Q: What does r2SCAN + T-matrix and Boltzmann transport give for Zn_C in zinc-blende silicon carbide (charge +4, Zn relaxed off the site, like an interstitial beside a vacancy, no free-carrier scattering, 1e20 defects/cm³) (remark: this method missed its lab check on dopants that give free carriers; the defect's scattering is probably a little low; may not be converged in the phonon mesh)?
A: The lattice thermal conductivity at 300 K with defect scattering from force-constant changes only is 212 W/(m·K).